First-principles data

BrC<sub>7</sub>F<sub>4</sub>N (Pna2<sub>1</sub>), P = 2 GPa
functional: rVV10
directional harmonic mean hole mass ⟨1/m<sub>h</sub>*⟩⁻¹: 2.578 m0

ordered BeS<sub>0.5</sub>Se<sub>0.5</sub> (I-42d), biaxial ε<sub>∥</sub> = -2%, (100) plane
functional: PBEsol
directional harmonic mean hole mass ⟨1/m<sub>h</sub>*⟩⁻¹: 0.411 m0
strain energy: 6.742 meV atom⁻¹
average in-plane normal stress (+ tensile, − compressive): -3.370 GPa

BrCl<sub>2</sub>F<sub>3</sub>Si (Cmce), P = 0.5 GPa
functional: r²SCAN+D3(BJ)
directional harmonic mean hole mass ⟨1/m<sub>h</sub>*⟩⁻¹: 2.543 m0

AsCs<sub>2</sub>PPb<sub>2</sub> (R3m)
functional: PBEsol
directional harmonic mean hole mass ⟨1/m<sub>h</sub>*⟩⁻¹: 0.409 m0